Calculated properties

## amorphous Y63Ta27Al10 oxide
r2SCAN meta-GGA results
remark: a learned potential made the glass
static relative permittivity: 19.9